- ThPo2O6 (space group Immm): DFT-r2SCAN magnetization M 0.00 Bohr magnetons per atom
- Bi₂SrO₄ (space group C2/m): DFT-PBEsol theoretical E_g^dir 2.67 eV